DFT results

Q: What does DD-PBE0 on HSE06 geometries give for a vacancy–Li defect pair (V_Zn–Li_Zn) in wurtzite zinc oxide (charge -1, spin 1, about C1 symmetry, nucleus: Zn with 4 O at 1.95 to 1.97 Å, 1.97 Å from the atom with the most spin, the lower in isotropic coupling's size of 2 such) (remark: the isotropic part lacks core polarization)?
A: The isotropic hyperfine coupling constant of ⁶⁷Zn is -10.2 MHz and the Zn-67 anisotropic HFCC A_dip (A∥ = A_iso + 2A_dip) is 1.10 MHz.

Task: estimate the PBEsol on HSE06 geometries result for a Zn–Zn defect pair (Zn_Al–Zn_Al) in 2H-aluminum nitride (charge -1, spin 1/2, about Cs symmetry, nucleus: Zn with 4 N at 1.97 to 2.10 Å, part of the defect, 2.1 Å from the atom with the most spin) (remark: the isotropic part lacks core polarization).
Answer: isotropic hyperfine coupling constant of ⁶⁷Zn -19.1 MHz and Zn-67 anisotropic HFCC A_dip (A∥ = A_iso + 2A_dip) 6.57 MHz

Task: estimate the DD-PBE0 on HSE06 geometries result for F on O's site next to Zn on Al's site in alpha-Al2O3 [R-3c] (charge +1, spin 1/2, about C1 symmetry, nucleus: Zn with 4 O at 1.88 to 2.17 Å, part of the defect, 2.4 Å from the atom with the most spin) (remark: the isotropic part lacks core polarization).
Answer: isotropic hyperfine coupling constant of ⁶⁷Zn -19.8 MHz and Zn-67 anisotropic HFCC A_dip (A∥ = A_iso + 2A_dip) -2.44 MHz

Q: What does HSE06 give for a Li–Al defect pair (Li_Zn–Al_Zn) in monoclinic InGaZnO4 (IGZO) [#10] (Ga and Zn ordered in rows, charge +1, spin 1/2, about C1 symmetry, nucleus: Zn with 4 O at 1.96 to 2.04 Å, 2.04 Å from the atom with the most spin) (remark: the isotropic part lacks core polarization)?
A: The isotropic hyperfine coupling constant of ⁶⁷Zn is -13.4 MHz and the Zn-67 anisotropic HFCC A_dip (A∥ = A_iso + 2A_dip) is -0.70 MHz.

Q: What does r²SCAN on HSE06 geometries give for Fe on Ga's site next to Zn on Ga's site in wurtzite GaN [P63mc] (charge 0, spin 2, about C1 symmetry, nucleus: Zn with 4 N at 1.99 to 2.13 Å, part of the defect, 3.19 Å from the atom with the most spin) (remark: the isotropic part lacks core polarization)?
A: The isotropic hyperfine coupling constant of ⁶⁷Zn is 4.87 MHz and the Zn-67 anisotropic HFCC A_dip (A∥ = A_iso + 2A_dip) is -0.12 MHz.